We ran GGA-PBEsol on PbSrTi<sub>2</sub>O<sub>6</sub> (space group Fm-3m, cubic) (remark: doubtful) and found that its directionally averaged hole effective mass (harmonic mean) is 1.349 mₑ.

We ran LDA on GeS<sub>2</sub>-II (remark: doubtful) and found that its directionally averaged hole effective mass (harmonic mean) is 0.512 mₑ.